DFT results

Calculations on a (100)-oriented slab of Cu1 Ti1 W1 (thickness: approx. 8 Å, indexing: ordered cell, substitution: Ni for outermost Cu) with r²SCAN yield an average DOS within approximately ±0.2 eV of the Fermi level of 0.796 states/eV per atom.
Calculations on Pt2 Si2 Zr1 (#129) with r²SCAN yield an average DOS within approximately ±0.2 eV of the Fermi level of 0.382 states/eV per atom.
With r²SCAN, we obtain for the (001) surface of PtCu4 (I4/m) (5.5 Å film) an average DOS within approximately ±0.2 eV of the Fermi level of 0.343 states/eV per atom.
Calculations on Ca1 Mg1 Y1 Zn1 (#216) with HSE06 yield an average DOS within approximately ±0.2 eV of the Fermi level of 0.524 states/eV per atom and a mean Fermi velocity ⟨vF⟩ of 6.142 10⁵ m/s.
With r²SCAN, we obtain for Al1 Mn2 W1 (#225) an average DOS within approximately ±0.2 eV of the Fermi level of 1.192 states/eV per atom, a mean Fermi velocity ⟨vF⟩ of 2.185 10⁵ m/s, a spin polarization near the Fermi level of -9.52 % and a maximum atom-resolved spin moment of 2.407 μB.
With HISS, we obtain for a (100) film of KAgF5 (about 13 Å thick (on the ordered crystal's own axes)) an average DOS within approximately ±0.2 eV of the Fermi level of 0.058 states/eV per atom.
Calculations on the (11-20) surface of MnFeNi2 (R3m) (7.3 Å film) with PBEsol (remark: doubtful) yield an average DOS within approximately ±0.2 eV of the Fermi level of 1.289 states/eV per atom, a spin polarization near the Fermi level of -25.09 % and a maximum atom-resolved spin moment of 3.185 μB.
Calculations on a (101̄0) slab of In3 Ir2 Mg3 Rh1 (#189) (6.6 Å thick) with PBEsol yield an average DOS within approximately ±0.2 eV of the Fermi level of 0.453 states/eV per atom.
With PBEsol, we obtain for a (110) slab of O4 Ti1 W1 (#26) (7.2 Å thick) an average DOS within approximately ±0.2 eV of the Fermi level of 0.579 states/eV per atom.
Calculations on a (100) slab of Bi1 Mg8 (#139) (19.4 Å thick) with LDA (remark: doubtful) yield an average DOS within approximately ±0.2 eV of the Fermi level of 0.402 states/eV per atom.
Calculations on a (100) slab of Ag2 Ca1 Ga1 (#62) (7.7 Å thick) with LDA (remark: doubtful) yield an average DOS within approximately ±0.2 eV of the Fermi level of 0.473 states/eV per atom.
Calculations on a (100) slab of Se3 Si1 Y4 (#139) (11.4 Å thick) with r2SCAN+SOC yield an average DOS within approximately ±0.2 eV of the Fermi level of 0.316 states/eV per atom.
With HSE12s, we obtain for a (110) slab of Ag2 Ba2 Ca3 (#12) (8.4 Å thick) an average DOS within approximately ±0.2 eV of the Fermi level of 0.884 states/eV per atom.
With PBEsol, we obtain for a (100) slab of Ga4 La1 Ti2 (#139) (13.7 Å thick) an average DOS within approximately ±0.2 eV of the Fermi level of 1.027 states/eV per atom.
Calculations on a (001) slab of Nb1 Sn1 Zr1 (#139) (15.4 Å thick) with HSE06 yield an average DOS within approximately ±0.2 eV of the Fermi level of 0.402 states/eV per atom.
With HISS, we obtain for a (101̄0) slab of Mg3 Rh2 Ru1 Sn3 (#189) (19.5 Å thick) an average DOS within approximately ±0.2 eV of the Fermi level of 0.364 states/eV per atom.